[RPBE on r²SCAN+rVV10 geometries] single Ni atom on freestanding pristine monolayer 1H-WS2 (remark: the same calculation in r2SCAN+rVV10 missed its lab check): depth of the deepest binding site below the free-atom energy (positive if bound) = 2.37 eV, penetration transition-state energy vs. free atom = 1.84 eV
[r²SCAN+rVV10] zinc blende ZnO with Mg on 41.7% of the cation sites, stress-free, one quasi-random Zn28Mg20O48 cell (remark: not checked against measurements): unit-cell parameter a = 4.542 Å
[DFT-PBEsol] tetragonal (P42/nmc) ZrO2 with Ce on 12.5% of the cation sites, with the dopants filling adjacent cation planes in turn, normal to the polar phase's c axis, stress-free, Zr28Ce4O64 cell (remark: the same calculation in r2SCAN+rVV10 missed its lab check): relative energy (polar Pca2_1 phase = 0) = -1.4 meV per formula unit
[ωB97M-V/SMD//B3LYP-D4 with no outer waters] [Ru(C4H5NO4)(H2O)3]+ in water, octahedral, doublet, ligand bound by 1 amine N and 2 carboxyl O; ligand, in any protonation state: iminodiacetate: HOMO energy = -9.646 eV, ε_LUMO (orbital may be diffuse) = -1.044 eV, continuum-model energy of solvation = -482.5 kJ/mol, μ (center-of-mass origin) = 22.83 D
[r²SCAN+rVV10] TiO2 (brookite, 4 Zr in place of Ti per 8 f.u. cell), one SQS supercell relaxed to zero stress, P1 symmetry (remark: not checked against measurements; the brookite cell is partly reconstructed; the brookite cell's phonons weren't tested): avg. bond distance for Zr = 2.112 Å, effective coordination number (ECoN) of Zr = 6.3, avg. bond distance for Ti = 1.947 Å, effective coordination number (ECoN) of Ti = 5.5
[LAK + Landauer transport] C solute at the Cu Σ5(210)[001] STGB (fcc), interstitial dopant, areal concentration 1.17×10¹⁸ m⁻² (remark: the same calculation in r2SCAN missed its lab check on pure metals' clean boundaries): solute-induced increase in specific grain boundary resistance = 0.084 fΩ m², area-specific resistance = 0.230 fΩ m², mean electron reflection probability = 21.0 %, Landauer conductance divided by cross-sectional area = 0.9121 ×10¹⁵ S/m²
[DFT-PBEsol] Al0.83Sc0.17N:Lu (8.33 cat%), layered hexagonal structure with the layers fixed flat, cell and ions relaxed to zero stress, single Al36Sc8Lu4N48 SQS cell (remark: not checked against measurements): relative energy (wurtzite phase = 0) = 99.7 meV per formula unit
[r²SCAN+rVV10] bare, unpassivated (110) RuAl, Cl atom (bonded to Al and 2 Ru of the surface; one of 2 alike) of reacted SiMe2Cl2 (split into C2H6Si (on Ru) and 2 × Cl (on Al and Ru)), coverage 1.00 × 10¹⁴ cm⁻² (remark: other products may be lower): interatomic distance of the Cl-Al bond (adsorbate to substrate) = 2.44 Å, shortest Cl(adsorbate)–Ru(surface) bond length = 2.48 Å, max. Cl-Ru bond length (adsorbate-substrate) = 2.50 Å, Δz above the uppermost heavy atom of the adsorbate-free surface = 2.0 Å
[r²SCAN with HSE06 band edges] 4H-silicon carbide in P63mc, Bi_{Si} defect, lattice site of multiplicity 2 and Wyckoff letter b, bonded to 4 C, bond lengths averaging 1.89 Å (remark: a lower state may be missing; a further charge may be stable; this method missed its lab check): maximum stable charge state = 1 e
[r²SCAN+rVV10] zinc blende AlN with Cr on 4.17% of the cation sites, stress-free, one quasi-random Al46Cr2N48 cell: Al effective coordination number = 4.0, mean bond length of aluminum atoms = 1.891 Å, Cr effective coordination number = 4.0, mean bond length of chromium atoms = 1.957 Å, N effective coordination number = 4.0, mean bond length of nitrogen atoms = 1.893 Å
[transition-state theory on ωB97M-V//r²SCAN+rVV10] amorphous SiO2 with 4.1 OH per nm², reaction [C11H19O2]* + Ru(tmm)(CO)3 → [C11H19O2]Ru(tmm)(CO)2* + CO (Ru(tmm)(CO)3 = tricarbonyl(trimethylenemethane)ruthenium) at a full inhibitor layer of 2,2,6,6-tetramethyl-3,5-heptanedione (enol) (bound by Hthd + OH* → C11H19O2* + H2O; 1.4 per nm²), 1.45 nm² cell, gas at 10 Pa (remark: not checked against measurements; an unconfirmed saddle; one patch of a glass that a learned potential made; the reference layer relaxed to a lower form; the slab has a lower form; with estimated vibrations): log10 of the net turnover frequency in s⁻¹ at 150 °C, neglecting competing reactions = -23.5, log10 of the net turnover frequency in s⁻¹ at 250 °C, neglecting competing reactions = -19.3, log10 of the net turnover frequency in s⁻¹ at 350 °C, neglecting competing reactions = -16.5
[optB86b-vdW on r²SCAN geometries] molybdenum in Im-3m, vacancy-assisted Fe migration, on the Mo sublattice, in a pair with one Mo vacancy (remark: the same calculation in r2SCAN missed its lab check on differences between solutes): activation energy for diffusion including vacancy formation, thermal equilibrium vacancies = 3.88 eV, diffusion activation energy at constant vacancy concentration = 0.98 eV